According to HSE, silicon at the aluminum position adjacent to sulfur at the nitrogen position (Si_Al–S_N) in w-AlN (charge state +1, total spin 1/2, point group approx. Cs) has an integrated spin density summed over all Al sites of 0.26 electrons, an integrated spin density summed over all N sites of 0.36 electrons, an integrated spin density summed over all S sites of 0.01 electrons and an integrated spin density summed over all Si sites of 0.38 electrons.